DFT results

With HSE06 on r²SCAN geometries, we obtain for an O atom (bonded to 1 In, 1 Ga and 2 Zn; 3.57 Å from the defect) at interstitial H (charge -1; as H on metal; nearest metals Zn at 1.6 Å, Zn at 2.6 Å, Ga at 2.7 Å, Zn at 3.1 Å and In at 3.1 Å) in underdense amorphous InGaZnO<sub>4</sub> of density 5.24 g/cm³ (remark: such values missed their lab check; a learned potential made the glass; usually not the lowest form at this charge) a quadrupole coupling C_Q of ¹⁷O of -2.67 MHz.
With HSE06 on r²SCAN geometries, we obtain for an O atom (bonded to 3 In and 1 Ga; 3.73 Å from the defect) at interstitial H (charge -1; as H on metal; nearest metals Ga at 1.6 Å, In at 2.2 Å, Zn at 3.2 Å, Zn at 3.3 Å and Zn at 3.3 Å) in amorphous In-Ga-Zn oxide (In:Ga:Zn = 3:1:2) (remark: such values missed their lab check; a learned potential made the glass; usually not the lowest form at this charge) a quadrupole coupling C_Q of ¹⁷O of 3.85 MHz.
Calculations on an O atom (bonded to 1 In, 1 Ga and 2 Zn; 3.22 Å from the defect) at an O vacancy (charge +2; the missing O was bonded to 2 In, 1 Ga and 1 Zn; nearest metals Zn at 2.1 Å, In at 2.4 Å, Ga at 2.5 Å, In at 2.7 Å and Zn at 3.3 Å) in amorphous mixed oxide of indium, gallium and zinc in the atomic proportions 3:1:1 with LAK on r²SCAN geometries (remark: such values missed their lab check; a learned potential made the glass; includes a lasting rearrangement of the glass) yield a quadrupole coupling C_Q of ¹⁷O of -1.12 MHz.
With HSE06 on r²SCAN geometries, we obtain for an O atom (bonded to 2 In and 1 Ga at 1.89 to 2.11 Å) in amorphous mixed oxide of indium, gallium and zinc in the atomic proportions 2:1:1 (defect-free, melt-quenched sample 6) (remark: such values missed their lab check; a learned potential made the glass) a quadrupole coupling C_Q of ¹⁷O of 4.22 MHz.
Calculations on an O atom (bonded to 2 In, 1 Ga and 1 Zn; 3.99 Å from the defect) at an O vacancy holding one H (charge +1; as H on metal; the missing O was bonded to 1 In and 3 Zn; nearest metals Zn at 1.9 Å, Zn at 1.9 Å, Zn at 1.9 Å, In at 2.4 Å and Zn at 3.4 Å) in amorphous In-Ga-Zn oxide (In:Ga:Zn = 1:1:4) with LAK on r²SCAN geometries (remark: such values missed their lab check; a learned potential made the glass) yield a quadrupole coupling C_Q of ¹⁷O of 1.70 MHz.
With LAK on r²SCAN geometries, we obtain for an O atom (bonded to 1 Ga and 3 Zn; to 1 Ga and 2 Zn without the defect; 3.81 Å from the defect) at an O vacancy holding one H (charge -1; as H on metal; the missing O was bonded to 2 Ga and 2 Zn; nearest metals Ga at 1.3 Å, Zn at 1.8 Å, Zn at 2.1 Å, Zn at 3.2 Å and Zn at 3.4 Å) in amorphous gallium zinc oxide with an atomic Ga:Zn ratio of 1:1 (remark: such values missed their lab check; a learned potential made the glass; metals trap two of the electrons, and in HSE06 such forms are almost never as stable as charge +1) a quadrupole coupling C_Q of ¹⁷O of 1.97 MHz.
Calculations on an O atom (bonded to 3 In; 3.08 Å from the defect) at an O vacancy holding one H (charge -1; as H on metal; the missing O was bonded to 3 In and 1 Ga; nearest metals Ga at 1.6 Å, In at 2.2 Å, In at 2.4 Å, In at 2.5 Å and Ga at 3.4 Å) in amorphous In-Ga-Zn oxide (In:Ga:Zn = 2:1:2) with r²SCAN (remark: such values missed their lab check; a learned potential made the glass; it may ionize in a larger cell; metals trap two of the electrons, and in HSE06 such forms are almost never as stable as charge +1; includes a lasting rearrangement of the glass) yield a quadrupole coupling C_Q of ¹⁷O of 5.13 MHz and a field-gradient asymmetry η of 0.12.
Calculations on an O atom (bonded to 4 In; 3.26 Å from the defect) at an O vacancy (charge 0; the missing O was bonded to 4 In; nearest metals In at 1.9 Å, In at 2.1 Å, In at 2.3 Å, In at 2.3 Å and In at 3.4 Å) in amorphous mixed oxide of indium, gallium and zinc in the atomic proportions 10:1:1 with HSE06 on r²SCAN geometries (remark: such values missed their lab check; a learned potential made the glass) yield a quadrupole coupling C_Q of ¹⁷O of 1.58 MHz.
With r²SCAN, we obtain for an O atom (bonded to 1 In and 3 Zn; 2.97 Å from the defect) at an O vacancy holding one H (charge +1; as H on metal; the missing O was bonded to 2 In and 2 Zn; nearest metals In at 2.1 Å, Zn at 2.2 Å, Zn at 2.6 Å, In at 2.6 Å and Zn at 3.3 Å) in amorphous indium zinc oxide with an atomic In:Zn ratio of 2:1 (remark: such values missed their lab check; a learned potential made the glass) a quadrupole coupling C_Q of ¹⁷O of 0.78 MHz and a field-gradient asymmetry η of 0.76.
With LAK on r²SCAN geometries, we obtain for an O atom (bonded to 2 In and 1 Ga; 2.82 Å from the defect) at interstitial H (charge +1; as a hydroxyl; nearest metals Ga at 2.5 Å, In at 2.6 Å, In at 2.6 Å, In at 2.9 Å and In at 2.9 Å) in amorphous indium gallium oxide with an atomic In:Ga ratio of 1:2 (remark: such values missed their lab check; a learned potential made the glass; includes a lasting rearrangement of the glass) a quadrupole coupling C_Q of ¹⁷O of 3.86 MHz.
With LAK on r²SCAN geometries, we obtain for an O atom (bonded to 2 Ga; to 3 Ga without the defect; 2.14 Å from the defect) at interstitial H (charge +1; as a hydroxyl; nearest metals Ga at 2.5 Å, Zn at 2.7 Å, In at 2.8 Å, Ga at 3.4 Å and Ga at 3.4 Å) in amorphous mixed oxide of indium, gallium and zinc in the atomic proportions 1:3:2 (remark: such values missed their lab check; a learned potential made the glass; the sign means little, as η is near 1) a quadrupole coupling C_Q of ¹⁷O of 5.86 MHz.
Calculations on an O atom (bonded to 1 Ga and 2 Zn at 1.80 to 1.93 Å) (the 2nd highest in coupling of 3 such) in amorphous gallium zinc oxide with an atomic Ga:Zn ratio of 2:1 (defect-free, melt-quenched sample 2) with LAK on r²SCAN geometries (remark: such values missed their lab check; a learned potential made the glass) yield a quadrupole coupling C_Q of ¹⁷O of 5.21 MHz.
With r²SCAN, we obtain for an O atom (bonded to 3 Ga; 2.85 Å from the defect) at interstitial H (charge -1; as H on metal; nearest metals In at 1.7 Å, Ga at 2.5 Å, Ga at 2.6 Å, Ga at 3.3 Å and Ga at 3.3 Å) in amorphous In-Ga-Zn oxide (In:Ga:Zn = 2:2:1) (remark: such values missed their lab check; a learned potential made the glass; the structure isn't a minimum in HSE06; usually not the lowest form at this charge) a quadrupole coupling C_Q of ¹⁷O of 6.33 MHz and a field-gradient asymmetry η of 0.18.
Calculations on an O atom (bonded to 2 In and 1 Zn; 3.93 Å from the defect) at an O vacancy holding one H (charge -1; as H on metal; the missing O was bonded to 1 In and 3 Zn; nearest metals Zn at 1.9 Å, Zn at 2.0 Å, Zn at 2.1 Å, In at 2.1 Å and Zn at 3.0 Å) in amorphous indium zinc oxide with an atomic In:Zn ratio of 1:3 with r²SCAN (remark: such values missed their lab check; a learned potential made the glass; it may ionize in a larger cell; metals trap two of the electrons, and in HSE06 such forms are almost never as stable as charge +1) yield a quadrupole coupling C_Q of ¹⁷O of 3.93 MHz and a field-gradient asymmetry η of 0.70.
Calculations on an O atom (bonded to 4 In; 3.28 Å from the defect) at an O vacancy holding two H (charge 0; as two H on metals; the missing O was bonded to 4 In; nearest metals In at 2.1 Å, In at 2.4 Å, In at 2.7 Å, In at 2.8 Å and In at 3.5 Å) in a-In<sub>2</sub>O<sub>3</sub> with r²SCAN (remark: such values missed their lab check; a learned potential made the glass; includes a lasting rearrangement of the glass) yield a quadrupole coupling C_Q of ¹⁷O of -2.18 MHz and a field-gradient asymmetry η of 0.48.
Calculations on an O atom (bonded to 3 In and 1 Zn; 3.32 Å from the defect) at interstitial H (charge -1; as H on metal; nearest metals Zn at 1.7 Å, Zn at 1.8 Å, In at 2.6 Å, In at 2.9 Å and Ga at 3.0 Å) in amorphous mixed oxide of indium, gallium and zinc in the atomic proportions 5:1:6 with r²SCAN (remark: such values missed their lab check; a learned potential made the glass; usually not the lowest form at this charge) yield a quadrupole coupling C_Q of ¹⁷O of -2.54 MHz and a field-gradient asymmetry η of 0.73.
Calculations on an O atom (bonded to 4 In; 3.12 Å from the defect) at interstitial H (charge -1; as a hydroxyl; nearest metals In at 2.5 Å, In at 2.6 Å, In at 2.6 Å, In at 2.7 Å and In at 3.0 Å) in amorphous indium zinc oxide with an atomic In:Zn ratio of 5:1 with r²SCAN (remark: such values missed their lab check; a learned potential made the glass; it may ionize in a larger cell; metals trap two of the electrons, and in HSE06 such forms are almost never as stable as charge +1; includes a lasting rearrangement of the glass) yield a quadrupole coupling C_Q of ¹⁷O of 3.82 MHz and a field-gradient asymmetry η of 0.13.
Calculations on an O atom (bonded to 3 In and 1 Ga; 3.02 Å from the defect) at an O vacancy holding two H (charge 0; as two H on metals; the missing O was bonded to 4 In; nearest metals In at 2.1 Å, In at 2.2 Å, In at 2.6 Å, In at 2.6 Å and In at 3.5 Å) in amorphous indium gallium oxide with an atomic In:Ga ratio of 2:1 with r²SCAN (remark: such values missed their lab check; a learned potential made the glass) yield a quadrupole coupling C_Q of ¹⁷O of -3.96 MHz and a field-gradient asymmetry η of 0.56.
Calculations on an O atom (bonded to 3 Ga; 2.56 Å from the defect) at an O vacancy holding two H (charge +2; as one H on metal and a hydroxyl; the missing O was bonded to 3 Ga; nearest metals Ga at 1.8 Å, Ga at 1.9 Å, Ga at 2.2 Å, Ga at 2.8 Å and Ga at 2.9 Å) in amorphous Ga2O3 with LAK on r²SCAN geometries (remark: such values missed their lab check; a learned potential made the glass) yield a quadrupole coupling C_Q of ¹⁷O of 4.50 MHz.
With r²SCAN, we obtain for an O atom (neighbours Zn at 1.85 Å (which has 3 O), In at 2.09 Å (5 O), Zn at 2.10 Å (4 O), Zn at 2.22 Å (4 O); 2.76 Å from the defect) at an O vacancy (charge 0; the missing O was bonded to 2 In and 3 Zn; nearest metals Zn at 1.7 Å, In at 2.0 Å, Zn at 2.2 Å, Zn at 2.6 Å and In at 2.6 Å) in amorphous indium zinc oxide with an atomic In:Zn ratio of 1:1 (remark: such values missed their lab check; a learned potential made the glass) a quadrupole coupling C_Q of ¹⁷O of -1.14 MHz and a field-gradient asymmetry η of 0.62.
With LAK on r²SCAN geometries, we obtain for an O atom (bonded to 4 Zn; 2.95 Å from the defect) at an O vacancy holding one H (charge +1; as H on metal; the missing O was bonded to 4 Zn; nearest metals Zn at 2.0 Å, Zn at 2.1 Å, Zn at 2.2 Å, Zn at 2.6 Å and Zn at 3.6 Å) in amorphous indium zinc oxide with an atomic In:Zn ratio of 1:5 (remark: such values missed their lab check; a learned potential made the glass; includes a lasting rearrangement of the glass) a quadrupole coupling C_Q of ¹⁷O of -1.98 MHz.
Calculations on an O atom (bonded to 2 In and 2 Ga at 1.95 to 2.27 Å) in amorphous In-Ga oxide (In:Ga = 1:5) (defect-free, quenched sample 1) with r²SCAN with semicore states (remark: such values missed their lab check; a learned potential made the glass) yield a quadrupole coupling C_Q of ¹⁷O of 3.26 MHz.
Calculations on an O atom (bonded to 3 Ga at 1.83 to 2.15 Å) in amorphous mixed oxide of indium, gallium and zinc in the atomic proportions 1:4:1 (defect-free, melt-quenched sample 2) with LAK on r²SCAN geometries (remark: such values missed their lab check; a learned potential made the glass) yield a quadrupole coupling C_Q of ¹⁷O of 4.29 MHz.
Calculations on an O atom (neighbours Ga at 1.84 Å (which has 4 O), Ga at 1.92 Å (4 O), Zn at 2.03 Å (4 O); 2.14 Å from the defect) at an O vacancy (charge 0; the missing O was bonded to 1 In, 2 Ga and 1 Zn; nearest metals Ga at 1.6 Å, In at 1.7 Å, Ga at 2.1 Å, Zn at 2.5 Å and Zn at 3.6 Å) in amorphous mixed oxide of indium, gallium and zinc in the atomic proportions 1:2:1 with r²SCAN (remark: such values missed their lab check; a learned potential made the glass) yield a quadrupole coupling C_Q of ¹⁷O of 5.96 MHz and a field-gradient asymmetry η of 0.61.
Calculations on an O atom (bonded to 1 In and 2 Ga; to 2 In and 2 Ga without the defect; 2.62 Å from the defect) at interstitial H (charge +1; as a hydroxyl; nearest metals Ga at 2.4 Å, In at 2.5 Å, Ga at 2.5 Å, In at 2.5 Å and In at 2.6 Å) in amorphous indium gallium oxide with an atomic In:Ga ratio of 3:1 with r²SCAN (remark: such values missed their lab check; a learned potential made the glass; the structure isn't a minimum in HSE06) yield a quadrupole coupling C_Q of ¹⁷O of 4.70 MHz and a field-gradient asymmetry η of 0.58.
Calculations on an O atom (bonded to 2 Ga and 1 Zn; to 2 Ga and 2 Zn without the defect; 2.46 Å from the defect) at an O vacancy holding one H (charge +1; as H on metal; the missing O was bonded to 1 In, 2 Ga and 1 Zn; nearest metals Ga at 2.0 Å, Ga at 2.2 Å, Zn at 2.2 Å, In at 2.6 Å and Ga at 2.9 Å) in amorphous mixed oxide of indium, gallium and zinc in the atomic proportions 2:3:1 with HSE06 on r²SCAN geometries (remark: such values missed their lab check; a learned potential made the glass; includes a lasting rearrangement of the glass) yield a quadrupole coupling C_Q of ¹⁷O of 6.32 MHz.
Calculations on an O atom (neighbours Ga at 1.84 Å (which has 4 O), Zn at 2.03 Å (4 O), In at 2.22 Å (5 O), Zn at 2.25 Å (4 O); 3.79 Å from the defect) at an O vacancy holding one H (charge -1; as H on metal; the missing O was bonded to 2 In and 2 Zn; nearest metals Zn at 1.6 Å, In at 1.9 Å, Zn at 2.3 Å, In at 2.8 Å and Zn at 3.5 Å) in amorphous mixed oxide of indium, gallium and zinc in the atomic proportions 1:1:2 with r²SCAN (remark: such values missed their lab check; a learned potential made the glass; metals trap two of the electrons, and in HSE06 such forms are almost never as stable as charge +1) yield a quadrupole coupling C_Q of ¹⁷O of -2.21 MHz and a field-gradient asymmetry η of 0.53.
With r²SCAN, we obtain for an O atom (bonded to 1 In and 3 Zn; 3.73 Å from the defect) at an O vacancy holding one H (charge +1; as H on metal; the missing O was bonded to 1 In, 1 Ga and 2 Zn; nearest metals Ga at 1.9 Å, Zn at 2.0 Å, Zn at 2.4 Å, In at 2.8 Å and Zn at 3.6 Å) in amorphous mixed oxide of indium, gallium and zinc in the atomic proportions 1:3:6 (remark: such values missed their lab check; a learned potential made the glass) a quadrupole coupling C_Q of ¹⁷O of -2.59 MHz and a field-gradient asymmetry η of 0.45.
Calculations on an O atom (bonded to 1 In and 2 Ga; 3.60 Å from the defect) at an O vacancy (charge 0; the missing O was bonded to 2 In and 1 Ga; nearest metals Ga at 1.5 Å, In at 1.7 Å, In at 2.7 Å, Ga at 3.1 Å and Ga at 3.2 Å) in amorphous indium gallium oxide with an atomic In:Ga ratio of 1:1 with LAK on r²SCAN geometries (remark: such values missed their lab check; a learned potential made the glass) yield a quadrupole coupling C_Q of ¹⁷O of 4.33 MHz.
Calculations on an O atom (bonded to 3 In and 1 Zn; 3.23 Å from the defect) at an O vacancy (charge 0; the missing O was bonded to 2 In and 2 Zn; nearest metals Zn at 1.7 Å, In at 1.8 Å, In at 2.1 Å, Zn at 2.9 Å and Zn at 3.5 Å) in amorphous indium zinc oxide with an atomic In:Zn ratio of 1:2 with HSE06 on r²SCAN geometries (remark: such values missed their lab check; a learned potential made the glass; it may ionize in a larger cell; the sign means little, as η is near 1) yield a quadrupole coupling C_Q of ¹⁷O of -2.61 MHz.
Calculations on an O atom (bonded to 4 In; 2.78 Å from the defect) at an O vacancy holding one H (charge -1; as H on metal; the missing O was bonded to 3 In and 1 Ga; nearest metals In at 2.2 Å, In at 2.2 Å, Ga at 2.6 Å, In at 2.9 Å and In at 3.0 Å) in amorphous In-Ga-Zn oxide (In:Ga:Zn = 4:1:1) with r²SCAN (remark: such values missed their lab check; a learned potential made the glass; metals trap two of the electrons, and in HSE06 such forms are almost never as stable as charge +1; includes a lasting rearrangement of the glass) yield a quadrupole coupling C_Q of ¹⁷O of 2.57 MHz and a field-gradient asymmetry η of 0.74.
Calculations on an O atom (bonded to 3 In; 3.45 Å from the defect) at interstitial H (charge -1; as H on metal; nearest metals In at 1.7 Å, In at 2.0 Å, Ga at 2.6 Å, Ga at 2.7 Å and Ga at 3.5 Å) in amorphous In-Ga-Zn oxide (In:Ga:Zn = 3:2:1) with LAK on r²SCAN geometries (remark: such values missed their lab check; a learned potential made the glass; usually not the lowest form at this charge) yield a quadrupole coupling C_Q of ¹⁷O of 4.78 MHz.